[LDA] TaS2 (tantalum disulfide) (R-3m, #166): average DOS within approximately ±0.4 eV of the Fermi level = 0.460 states/eV per atom
[r2SCAN] stannite CZTS, Sc atom occupying a Sn lattice site (ScSn), 1 of 5 replaced: ΔE_sub = -3.28 eV